Simulation summary

According to DFT-PBEsol, Li₆CSe (P-6m2) has a unit cell dimension a of 4.075 Å, a crystal density of 2.074 g cm⁻³ and an avg. NN distance r_NN of 2.193 Å.
According to PBE+D3(BJ), ordered SnS₁.₅Se₀.₅ (P2/m) has a V/N of 23 Å³ per atom.